First-principles data

r2SCAN meta-GGA gives In2GaTe2Se (space group I4mm) a volume of 27.1 Å³/atom.
HSE06 hybrid DFT predicts that a neutral Hf-on-Ni antisite (site 3 of 3) in YHf2Ni9 (space group C2/m) (36-atom cell) has a density of states within about 0.4 eV of the Fermi level of 0.472 states/eV per atom.